DFT results

Mn2AlO6 [No. 162], (10-10)-oriented surface, 12.2 Å film / PBEsol / vacuum work function 6.0 eV
RhPt8Pd2 [No. 12], (001)-oriented surface, 5.9 Å film / PET-OMAD-S (machine-learned potential) / surface energy 2.0 J/m2
CaPtZnAl2 [No. 107], (100)-oriented surface, 8.2 Å film / PBEsol / DOS near EF (about ±0.2 eV) 0.621 states/eV per atom
Sc6S5 [No. 12] / PBEsol / B0 97 GPa
Na2Li2SrP2 [No. 166], neutral vacant phosphorus site, 49-atom cell / r2SCAN (remark: doubtful) / total spin moment ms of the cell 0.250 μ_B / maximum local spin moment 0.009 μ_B
Ca2BN2F [No. 62], (001)-oriented surface, 5.0 Å film / HISS / theoretical band gap 2.5 eV
EuH2 [Pnma], (001) surface, 6.9 Å film / r2SCAN / maximum local spin moment 6.557 μ_B
Sr2CuAu3Sn4 [No. 1] / WC (remark: doubtful: it includes the strain energy of another functional's geometry) / ΔEf -0.5 eV atom⁻¹
YSc5InN7 [No. 160], neutral vacant scandium site (site 4 of 5), 42-atom cell / PBEsol (remark: doubtful: the moment doesn't fit the electron count, so bands are partly filled on this k-mesh) / theoretical widest DOS gap near the Fermi level EF 0.546 eV / theoretical energy gap between occupied and unoccupied states 0.000 eV
CaNi2Ga2 [I4/mmm], (100) surface, 8.1 Å film / HSE06 / DOS near EF (about ±0.2 eV) 0.401 states/eV per atom
In2Ga2Se3Te [P3m1], neutral Te vacancy (site 1 of 2), 48-atom cell / r2SCAN+D3(BJ) / theoretical widest DOS gap near the Fermi level EF 0.334 eV / theoretical energy gap between occupied and unoccupied states 0.334 eV
LaCuGa [No. 189], (10-10)-oriented surface, 6.1 Å film / BEEF-vdW / vacuum work function 2.8 eV
ordered In1.5Ga1.5Se4 [No. 166], substitutional sulfur impurity at the selenium site (next to 2 Ga and 2 In), 1 in 16 / r2SCAN / DOS near EF (about ±0.4 eV) 0.264 states/eV per atom
BaAgAsTe3 [No. 11] / rev-vdW-DF2 (remark: doubtful: it includes the strain energy of another functional's geometry) / ΔEf -0.6 eV atom⁻¹
ScNbN2 [No. 194], (11-20)-oriented surface, 6.1 Å film / PBEsol / vacuum work function 3.3 eV
Pb7S3Se4 [C2/m], (110) surface, 8.3 Å film / HSE06 / avg. NN distance rNN 2.770 Å / film thickness measured between the outermost atomic centers 7.705 Å / shortest interatomic distance d_min 2.715 Å
Sr6Cd4GeP7 [No. 12], close pair / HSE06 (remark: doubtful: it includes the strain energy of another functional's geometry) / binding energy Eb of the defect pair (negative for attraction) -0.162 eV
LaIrCoO6 [No. 149], neutral hydrogen interstitial defect, 27-atom cell / optB88-vdW / DOS near EF (about ±0.4 eV) 0.606 states/eV per atom / spin polarization near EF -10.79 % / total spin moment ms of the cell 6.314 μ_B / maximum local spin moment 0.909 μ_B
Mg8YZn4 [No. 139] / PBEsol / DOS near EF (about ±0.4 eV) 0.352 states/eV per atom
Sc5In3N8 [Amm2], neutral Sc vacancy (site 3 of 3), 32-atom cell / r2SCAN (remark: doubtful: the moment doesn't fit the electron count, so bands are partly filled on this k-mesh) / total spin moment ms of the cell 2.008 μ_B / maximum local spin moment 0.243 μ_B
Hf6CN [No. 163], substitutional chlorine impurity at the carbon site, 16.7% Cl / r2SCAN / cell length a 5.623 Å / c-axis length 10.50 Å / mean distance between the dopant and its 6 nearest neighbours 2.451 Å / per-atom volume change ΔV/V0 1.185 %
TiCu2Al [No. 225], substitutional silver impurity at the aluminum site, 1 in 8 / r2SCAN / energy of substitution 1.1 eV
Sc2AlSi2 [Immm] / PBEsol / DOS near EF (about ±0.4 eV) 0.465 states/eV per atom
Al7PAs6 [Cm] / r2SCAN / cell length a 13.24 Å / unit-cell parameter b 3.997 Å / c-axis length 11.98 Å
Cs6OTe2 [No. 225], substitutional arsenic impurity at the tellurium site, 25% As / PBEsol+SOC / total spin moment ms of the cell 0.987 μ_B / maximum absolute local orbital moment 0.036 μ_B
B20 PdAl, substitutional vanadium impurity at the palladium site, 12.5% V / HSE06 / DOS near EF (about ±0.4 eV) 0.218 states/eV per atom / spin polarization near EF 15.52 % / total spin moment ms of the cell 3.783 μ_B / maximum local spin moment 2.731 μ_B
SrRuNiO6 [No. 149], (11-20)-oriented surface, 5.0 Å film / r2SCAN / net magnetization 0.4 Bohr magnetons per atom
V10Co [No. 12] / r2SCAN+rVV10 / DOS near EF (about ±0.4 eV) 1.197 states/eV per atom
AuAl [No. 129], (100)-oriented surface, 10.6 Å film / PBEsol / theoretical band gap 0.0 eV [measured: bulk AuAl (phase not stated): band gap 0 eV (metallic, no gap)]
cotunnite-type calcium fluoride, substitutional sodium impurity at the calcium site, 1 in 8 / PET-OMat-S (machine-learned potential) / energy of substitution 6.4 eV
Pb3Hg3SeS5 [Cm] / r2SCAN / theoretical band gap 1.1 eV
Co3Cu2 [No. 166] / PBEsol (remark: without LO-TO splitting) / highest-frequency Γ mode without LO–TO splitting 308 cm⁻¹